First-principles data

rev-vdW-DF2 run on the reaction SiH3N(CH3)2* → SiH2N(CH3)2* + H* on Si-terminated PtSi(011) (axes b < a < c) (remark: DFT didn't follow the whole path) finished: Si-H distance in the transition state (breaking bond) = 1.60 Å, magnitude of the transition state's imaginary frequency (rigid slab) = 84 cm-1, net Bader charge on the adsorbate in the transition state = 0.03 e, zero-point correction to the forward barrier = -0.03 eV
r2SCAN on r2SCAN+rVV10 geometries run on a-HfO2, reaction Hf-O + HF → Hf-F + H-O of one molecule with one Hf-O bond, minimum over the sampled bonds of this type (remark: the same calculation in r2SCAN+rVV10 missed its lab check on reaction energies; a learned potential made the glass; the search is unsure in glasses with a metal; the attacked bond doesn't fully break) finished: reaction energy (from the free gas and the empty glass, negative if favourable) = -1.51 eV
DD-r2SCAN run on silicon-I, substitutional Rh atom, ground-state structure at each charge state q finished: isotropic principal value of the elastic dipole (positive if it expands the crystal) (charge +1, Fermi level at the valence band top) = -2.0 eV
transition-state theory on rev-vdW-DF2//r2SCAN+rVV10 run on amorphous Si3N4 with 4.3 NH2 and 4.3 NH per 100 Å² of surface, reaction FC6H4NH2 → C6H5FN* + H* (by N-H scission, opening one of the surface's Si-N bonds), in-plane cell area 1.16 nm², pressure of the gas 10 Pa (remark: this method missed its lab check on sticking probabilities; a lower path may exist; its edge-sharing tetrahedra may be unusually reactive; one patch of a glass that a learned potential made; the slab has a lower form) finished: log10 of the reverse rate constant in s⁻¹ (250 °C) = 0.9
ωB97M-V/SMD//B3LYP-D4 run on aqueous cleavage of the Sn-O bond of Sn(OH)3-OZn(OH)(H2O)2 (a cluster model of an oxide of In, Ga, Zn or Sn, such as IGZO or ITO) by HF, 3 additional explicit H₂O, etchant at 1 mol L⁻¹, path starting with binding of the new group at the metal center (remark: this method missed its lab check; includes the metal's uptake of water; the metal may hold too few waters; forms with a further bridge, which can be much lower, were left out) finished: electronic energy of the reactant complex relative to the separated reactants = -180.0 kJ/mol, electronic energy of the first transition state relative to the separated reactants (Sn-F forms) = -144.7 kJ/mol, electronic energy of the first intermediate relative to the separated reactants (with the bond whole and a new group other than water on the metal) = -205.8 kJ/mol, electronic energy of the second transition state relative to the separated reactants (2 H transfers) = -136.8 kJ/mol, electronic energy of the second intermediate relative to the separated reactants (with the bond whole and a new group other than water on the metal) = -150.8 kJ/mol, electronic energy of the third transition state relative to the separated reactants (Sn-O breaks) = -138.2 kJ/mol
r²SCAN run on wurtzite gallium nitride, Pt substitutional on Ga, uncharged, 3 unpaired e⁻ finished: on-site force constant of Pt (softest direction) = 9.7 eV/Å², on-site force constant of Pt (intermediate direction) = 9.7 eV/Å², on-site force constant of Pt (stiffest direction) = 10.9 eV/Å²
r²SCAN run on CuAu-I ordered In0.5Ga0.5As in #115, In-on-As antisite, total spin moment of 1 μB in the +1 charge state and 0 μB in the 0 charge state (remark: such energies were too low in their lab check) finished: vertical emission energy if radiative (electron capture at charge +1) = 0.05 eV, vertical photoionization energy (hole release from charge +1) = 0.25 eV
scalar-relativistic r2SCAN run on an isolated pair of neutral Cl and Ar atoms, lowest electronic state found, spin-unrestricted finished: net number of unpaired spins (1.6 Å apart) = 1, net number of unpaired spins (1.8 Å apart) = 1, net number of unpaired spins (2 Å apart) = 1, net number of unpaired spins (2.2 Å apart) = 1, net number of unpaired spins (2.4 Å apart) = 1, net number of unpaired spins (2.6 Å apart) = 1
B3LYP-D4/C-PCM with no outer waters run on monocation [Ni(C6H8N3O2)(H2O)3]⁺ in water solution, octahedral, triplet, ligand bound by 1 amine N, 1 carboxyl O and 1 ring N, protonated at ring N; ligand, in any protonation state: L-histidinate finished: bond length from Ni to the ligand's ring N = 2.053 Å, bond length from Ni to the ligand's carboxyl O = 2.069 Å, bond length from Ni to the ligand's amine N = 2.072 Å, shortest bond length from Ni to water = 2.130 Å, longest bond length from Ni to water = 2.145 Å
ωB97M-V//ωB97X-D3(BJ) run on gaseous GeF4(NMe3), name: tetrafluoro(trimethylamine)germanium finished: change in the cation's energy on relaxing from the neutral's geometry (the cation is in loosely held pieces) = -2.76 eV
PBEsol ΔSCF on r2SCAN+rVV10 geometries run on uncovered (111) face of iridium, C atom (bonded to 3 H and C; one of 2 alike) of intact adsorbed AlMe2(OiPr), surface coverage 0.98 nm⁻² (remark: its lab check passed, but had no case like this; partly dissociated, with a bond stretched by over 18%) finished: core-level C 1s binding energy (from the Fermi level, calibrated to one measured line) = 284.29 eV
r²SCAN run on RhAl in Pm-3m, interstitial N, most stable site, N next to 2 Rh and 4 Al, N taken from N2 gas (remark: not checked against measurements) finished: solution energy (without zero-point energy) = 2.96 eV, solution energy (with zero-point energy) = 2.98 eV
r²SCAN run on titanium nitride in #225, under [221] uniaxial tensile stress (remark: past the first instability in r2SCAN) finished: distance between the Ti-N neighbours that the load stretches most (at 30% tensile strain) = 2.422 Å, distance between the Ti-N neighbours that the load stretches most (at 32.5% tensile strain) = 2.455 Å, distance between the Ti-N neighbours that the load stretches most (at 35% tensile strain) = 2.489 Å, distance between the Ti-N neighbours that the load stretches most (at 37.5% tensile strain) = 2.523 Å
LC-ωPBE-D3(BJ)/SMD//B3LYP-D4 with no outer waters run on the aqueous conversion of [Sr(C2O4)(H2O)6] (square antiprismatic, singlet, ligand bound by 2 carboxyl O) to [Sr(C2O4)(H2O)6] (capped octahedral, singlet, ligand bound by 1 carboxyl O), ligand, in any protonation state: oxalate (remark: not checked against measurements) finished: standard Gibbs energy change at 25 °C = 11.4 kJ/mol
RPBE run on S-decorated Σ3(111)/[1-10] coherent twin GB in fcc-Cu, number of solute atoms per unit GB area = 1.51 nm⁻² (remark: the same calculation in r2SCAN missed its lab check; the solute's site lies off the boundary plane) finished: segregation energy from its most stable site in bulk Cu (negative if bound) (most stable site) = -0.01 eV
transition-state theory on r2SCAN+rVV10 run on amorphous SiO2 with 4.1 OH per nm², Mo(CO)6 adsorbed on a full inhibitor layer of (dimethylamino)trimethylsilane (bound by SiMe3(NMe2) + H* → SiC3H9* + C2H7N; 2.8 per nm²), less one molecule per cell,, 1.45 nm² cell, gas at 10 Pa (remark: not checked against measurements; one patch of a glass that a learned potential made; the slab has a lower form; with estimated vibrations) finished: log10 of the equilibrium fractional coverage by the intact molecule, ignoring reactions (250 °C) = -7.6
PBEsol on HSE06 geometries run on IGZO in #10, Cr substitutional on Ga, Ga and Zn ordered in rows, charge +2, spin 1/2, about Cs symmetry, nucleus: In with 6 O at 2.14 to 2.40 Å, 3.61 Å from the atom with the most spin (remark: the isotropic part lacks core polarization) finished: isotropic ¹¹⁵In hyperfine coupling a = 8.87 MHz, axial ¹¹⁵In hyperfine coupling b (A∥ = a + 2b) = 0.25 MHz
r2SCAN+rVV10 run on hydrogenated amorphous SiCN with 39 atomic percent hydrogen (simulated as Si36N22C28H54), one He atom, at the bottleneck in one periodic cell, closest contact 2.09 Å between He of the gas and H of the glass, opening centred 1.96 Å from the nearest atom of the undisturbed structure (remark: the glass is a bond-switching model) finished: length of the hop over the barrier = 5.0 Å, largest net move of an atom of the glass in the hop over the barrier = 0.1 Å, barrier of that single hop from its shallower side (at coarser settings) = 0.10 eV, barrier of that single hop from its deeper side (at coarser settings) = 0.11 eV
r2SCAN+rVV10 run on fluorine adatom on a free-standing MoSe2 monolayer, coverage of 0.66 nm⁻² finished: shortest bond from adsorbate F to surface Se = 1.98 Å
r2SCAN+rVV10 run on unsupported (001) nanosheet comprising 6 cationic layers of t-ZrO2 (P42/nmc), indices referred to a 3.6 × 3.6 × 5.2 Å cell, 1 O adsorbed as peroxide per 26 Å² surface cell on each side (remark: not checked against measurements) finished: mean bond length in cation layer 1 (counted from the surface, mean of both faces) = 2.122 Å, mean bond length in cation layer 2 (counted from the surface, mean of both faces) = 2.139 Å, mean bond length in cation layer 3 (counted from the surface, mean of both faces) = 2.147 Å
LC-ωPBE-D3(BJ)/SMD//B3LYP-D4 run on the aqueous cleavage of the Si-N bond of Si(NH2)3-NH2 (a cluster model of silicon nitride) by two HF, 3 further explicit waters, etchant at 1 mol/L, its parts already together, associative path (remark: this method missed its lab check) finished: Gibbs energy of the product complex relative to the separated reactants (25 °C) = -119.7 kJ/mol
r²SCAN run on an extra V atom in amorphous Ta36Si14N50, relaxed from the largest voids, mean over sites (remark: a learned potential made the glass) finished: Bader charge of V (at the easiest hop's saddle) = 1.27 e, Bader volume of V (at the easiest hop's saddle) = 10.6 Å³, magnetic moment of V (at the easiest hop's saddle) = 1.40 μB, distance from V to its nearest atom (at the easiest hop's saddle) = 1.95 Å
r²SCAN run on substitutional nitrogen impurity (N_O) in an amorphous oxide of In and Ga in the atomic ratio 1:5, charge state q = 0, N with Ga neighbors at 1.89 Å, 1.93 Å and 1.93 Å (remark: a learned potential made the glass) finished: Bader charge of that N = -1.18 e
transition-state theory on HSE06-D3(BJ)//r2SCAN+rVV10 run on otherwise H-covered Si(001) with a (2×1) reconstruction, reaction SbH3(g) → SbH2* + H* (dissociative adsorption; SbH2 goes to the Ge atom and H to the Si atom) at the two atoms of one dimer (bare Si and bare Ge), cell cross-section 2.36 nm² parallel to the surface (remark: r2SCAN+rVV10 missed its lab check on barriers) finished: log10 of the rate of crossing the barrier in s⁻¹ (from the gas at 1 Torr, per free site, 800 °C) = 4.4, log10 of the rate of crossing the barrier in s⁻¹ (from the gas at 1 Torr, per free site, 1000 °C) = 4.1, log10 of the rate constant of crossing the barrier in s⁻¹ (from the adsorbed state, 400 °C) = 8.8, log10 of the rate constant of crossing the barrier in s⁻¹ (from the adsorbed state, 600 °C) = 9.5, log10 of the rate constant of crossing the barrier in s⁻¹ (from the adsorbed state, 800 °C) = 10.0, log10 of the rate constant of crossing the barrier in s⁻¹ (from the adsorbed state, 1000 °C) = 10.3
r2SCAN+rVV10 run on 4H-SiC(0001), with one H on each top Si atom, after adsorbing 12.2 O per nm², simulation cell with a 0.98 nm² cross-section parallel to the surface (remark: a rebuilt layer, which a real surface needn't reach; on the hexagonally stacked one of this polytype's two terraces) finished: mean Bader charge (added O bonded to 2 Si, with at least one of those over 0.6 Å above it) = -1.70 e, mean O-Si bond length (added O bonded to 2 Si, with at least one of those over 0.6 Å above it) = 1.624 Å
ωB97X-D3(BJ) run on gaseous In(OH)2⁺, singlet, cation of: dihydroxoindium finished: In-O distance (center to ligand) = 1.883 Å, O-In-O angle = 171 degrees
ωB97X-D3(BJ) run on gaseous HfF(NMe2)3⁺, doublet, cation of: tris(dimethylamido)fluorohafnium finished: Hf-F distance = 1.917 Å, shortest Hf-N distance (center to ligand) = 1.996 Å, longest Hf-N distance (center to ligand) = 2.211 Å, smallest F-Hf-N angle = 103 degrees, largest F-Hf-N angle = 116 degrees, smallest N-Hf-N angle = 100 degrees
one-shot HSE06 on r2SCAN+rVV10 orbitals and geometries run on cubic MgO (110) slab model (rock salt, Fm-3m, 5 cation layers, no substrate), clean slab (remark: not checked against measurements) finished: surface energy (mean of both faces) = 2.43 J/m², energy relative to the bulk rock salt (Fm-3m) phase = 752.4 meV per cation
r²SCAN run on amorphous InZnO_x (In/Zn = 1/5), Zn atom (bonded to 4 O; 3.48 Å from the defect) at interstitial H (charge -1; as H on metal; nearest metals Zn at 1.7 Å, Zn at 1.9 Å, Zn at 2.3 Å, Zn at 2.6 Å and Zn at 3.1 Å) (remark: such values missed their lab check; a learned potential made the glass; usually not the lowest form at this charge) finished: quadrupole coupling C_Q of ⁶⁷Zn = 34.4 MHz, field-gradient asymmetry η = 0.16
HISS run on Al_Ga with added F near the a-Al2O3/a-InGaZnO4 interface, 6.3 angstroms inside the InGaZnO4 (amorphous) from interface 1 (remark: one site in one model; the same calculation in HSE06 missed its lab check) finished: transition level above valence band of amorphous InGaZnO4 (0/-1) = 1.12 eV
rev-vdW-DF2 run on H2O + F → HF + OH reaction with all species adsorbed on Ru(0001) finished: O-H distance in the transition state (breaking bond) = 2.27 Å, H-F distance in the transition state (forming bond) = 0.95 Å, magnitude of the transition state's imaginary frequency (rigid slab) = 319 cm-1, net Bader charge on the adsorbate in the transition state = -0.58 e, zero-point correction to the forward barrier = -0.07 eV
r²SCAN run on amorphous Ga2O3, Ga atom (neighbours O at 1.87, 1.87, 1.89 and 1.92 Å; nearest metal Ga at 2.90 Å; 3.04 Å from the defect) at an O vacancy holding one H (charge 0; as H on metal; the missing O was bonded to 3 Ga; nearest metals Ga at 1.9 Å, Ga at 2.0 Å, Ga at 3.0 Å, Ga at 3.0 Å and Ga at 3.0 Å) (remark: not checked against measurements; a learned potential made the glass; this method's Ga and In couplings were 30 to 70% too small in two measured radicals; the isotropic part lacks core polarization; this form is never the stable one in HSE06) finished: isotropic ⁶⁹Ga hyperfine coupling = 51.1 MHz, principal ⁶⁹Ga hyperfine value (smallest in size) = 49.1 MHz, principal ⁶⁹Ga hyperfine value (middle in size) = 50.0 MHz, principal ⁶⁹Ga hyperfine value (largest in size) = 54.2 MHz